First-principles data

At the r2SCAN molecular dynamics level, the recoil ejection of SiBr from the surface of initially clean Si(100)-p(2×2) (asymmetric dimers) with 1.7 HBr/nm² added (surface-normal impulse toward the vacuum on all of SiBr, linked to the slab by 3 Si–Si bonds, its Si located 2.08 Å below the uppermost atom, 1.18 nm² cell at 0 K) (remark: not checked against measurements; it's so stretched that it may come apart) shows an estimated outward kinetic energy of the ejected SiBr after a recoil of 18.89 eV of 7.89 eV.

According to r2SCAN+rVV10, ZrO$_2$:Tm (Pca2₁, 6.25% cation-site substitution, 1.56% of O sites vacant for charge balance) (fully relaxed, single Zr$_{30}$Tm$_2$O$_{63}$ SQS) has a volume/cation of 34.20 Å3 and an average polar anion displacement relative to the fluorite structure of 0.270 Å.

According to r2SCAN meta-GGA, an O atom (bonded to 1 In and 2 Ga; 1.86 Å from the defect) at interstitial H (charge -1; as a hydroxyl; nearest metals Ga at 2.4 Å, Ga at 2.5 Å, Ga at 2.7 Å, Ga at 2.8 Å and In at 3.2 Å) in amorphous indium gallium oxide with an atomic In:Ga ratio of 1:2 (remark: such values missed their lab check; a learned potential made the glass; it may ionize in a larger cell; metals trap two of the electrons, and in HSE06 such forms are almost never as stable as charge +1) has a ¹⁷O quadrupole coupling constant (C_Q) of -5.35 MHz and an EFG asymmetry parameter η of 0.37.

According to HSE06 ΔSCF on r2SCAN+rVV10 geometries, a C atom (in C7H9Mn; bonded to H, 2 C and Mn; one of 4 alike) of the adsorbed product of the step O-H* + Mn(EtCp)2 → O-Mn(EtCp)* + EtCpH on (101) face of alpha-cristobalite SiO$_2$ carrying 4.9 hydroxyls per square nanometre as single silanols (adsorbed at a surface density of 0.61 × 10¹⁴ per cm²) (remark: not checked against measurements; the free molecule's spin state is unsure; the product may have lower forms) has an E$_B$(C 1s) − E$_B$(C 1s of C bonded to 4 H in gas-phase CH$_4$) of -1.41 eV.